Simulation summary

HSE06-D3(BJ)//r²SCAN+rVV10 run on a-SiO2 slab with 4.1 surface OH per nm², reaction O-H* + WCl5 → O-WCl4* + HCl at a full inhibitor layer of bis(dimethylamino)dimethylsilane (bound by SiMe2(NMe2)2 + H* → SiC4H12N* + C2H7N; 2.1 per nm²), less one molecule per cell,, 1.45 nm² cell (remark: not checked against measurements; one patch of a glass that a learned potential made; the reference layer relaxed to a lower form; the slab has a lower form) finished: transition-state energy referenced to the reactants at infinite separation = 0.01 eV, ΔE‡ (from the adsorbed state) = 0.99 eV, increase in TS energy caused by the inhibitor, relative to the uninhibited surface, each at its best site = 0.56 eV, final-state energy with products adsorbed, relative to reactants at infinite separation = -0.54 eV, reaction energy from the separated reactants to the separated products = -0.48 eV